At the DFT (r2SCAN) level, Co4GaS8 (space group F-43m) shows a reflectance (450 nm) of 41 %, a reflectance (550 nm) of 42 %, a reflectance (633 nm) of 42 % and a reflectance (650 nm) of 42 %.